Pd2Zn3 in P-3m1 / PET-OMat-S (machine-learned potential) / C44: 16.16 GPa / ν_VRH: 0.376 / isotropic aggregate VP: 4.120 km s⁻¹ / transverse sound velocity vt of the polycrystalline aggregate: 1.839 km s⁻¹ / Debye temperature (elastic): 242.5 K
LaCdGa2Al in I-4m2 / PET-OMat-S (machine-learned potential) / C44: 37.04 GPa / ν_VRH: 0.283 / isotropic aggregate VP: 4.136 km s⁻¹ / transverse sound velocity vt of the polycrystalline aggregate: 2.274 km s⁻¹ / Debye temperature (elastic): 269.8 K
KN3 in R-3m / PET-OMAD-S (machine-learned potential) / C44: 1.32 GPa / ν_VRH: 0.394 / isotropic aggregate VP: 3.605 km s⁻¹ / transverse sound velocity vt of the polycrystalline aggregate: 1.505 km s⁻¹ / Debye temperature (elastic): 185.9 K
SnHgAg2S4 in I-42m, No. 121 / DFT-PBEsol / C44: 22.17 GPa / ω_max(Γ) of the simulation cell: 326.4 cm⁻¹ / ν_VRH: 0.386 / isotropic aggregate VP: 3.783 km s⁻¹ / transverse sound velocity vt of the polycrystalline aggregate: 1.633 km s⁻¹ / Debye temperature (elastic): 190.6 K
Cd7HgSe8 in P3m1 / PET-MAD-S 1.6 (machine-learned potential) / C44: 13.39 GPa / ν_VRH: 0.352 / isotropic aggregate VP: 3.453 km s⁻¹ / transverse sound velocity vt of the polycrystalline aggregate: 1.652 km s⁻¹ / Debye temperature (elastic): 180.1 K
MnHg5Se2Te4 in P3m1, No. 156 / MACE-MPA-0 (machine-learned potential) (remark: not the ground state) / C44: 12.24 GPa / ν_VRH: 0.341 / isotropic aggregate VP: 2.901 km s⁻¹ / transverse sound velocity vt of the polycrystalline aggregate: 1.425 km s⁻¹ / Debye temperature (elastic): 146.5 K
Al4PAsSb2 in P3m1, No. 156 / PET-OMat-S (machine-learned potential) / C44: 27.16 GPa / ν_VRH: 0.272 / empirically predicted hardness HV: 4.740 GPa / isotropic aggregate VP: 5.241 km s⁻¹ / transverse sound velocity vt of the polycrystalline aggregate: 2.934 km s⁻¹ / Debye temperature (elastic): 328.1 K
BiKSTe in R3m, No. 160 / PET-OMat-S+D3(BJ) (machine-learned potential) / C44: 23.00 GPa / ν_VRH: 0.265 / isotropic aggregate VP: 3.309 km s⁻¹ / transverse sound velocity vt of the polycrystalline aggregate: 1.872 km s⁻¹ / Debye temperature (elastic): 197.1 K